Calculated properties

BaSr4N2Se2 (C2/m) by hybrid DFT (HSE06) (remark: without LO-TO splitting) -> top optical phonon 378 cm⁻¹
Y2PdAg (Fm-3m) by HSEsol -> volume 22.0 Å³ per atom
Rb4ZnSb2 (R-3m), same cell size and shape as K4ZnSb2 by rMGGAC -> calculated band gap 1.99 eV
LaScIn2N4 (C2/m) by SOGGA -> hole mass (harmonic mean over directions) 0.607 m_e
CaCdZn2Te4 (R3m) by DFT (r2SCAN) -> volume 33.7 Å³ per atom
Y3AgAl3Ge2 (P-62m) by DFT (r2SCAN) -> resistivity at 300 K 55.3 μΩ cm
Ba3SnO4 (I4/mmm) by optB88-vdW (remark: without LO-TO splitting) -> top optical phonon 472 cm⁻¹
Ba4Hf3O10 (I4/mmm), at 8 GPa by r2SCAN+D3(BJ) -> lowest optical phonon at the zone centre (negative if imaginary) 52.02 cm⁻¹, mean electronic relative permittivity 4.260, long-wavelength refractive index (mean over directions) 2.064, birefringence (extraordinary less ordinary index) 0.015
Ca2AgSi (Fm-3m) by DFT (PBEsol) -> lowest optical phonon at the zone centre (negative if imaginary) 79.93 cm⁻¹
NaAgGa2Te4 (I-4), under biaxial strain of -2.25% in the (001) plane by DFT (PBEsol) -> energy relative to the unstrained cell 3.215 meV/atom, mean in-plane stress, positive in tension -0.742 GPa
MgCdIn (F-43m) by DFT (r2SCAN) -> volume 25.0 Å³ per atom
Ge4S5Se3 (Pm), on the lattice of Pt4S5Se3 by rVV10 (remark: without LO-TO splitting) -> top optical phonon 303 cm⁻¹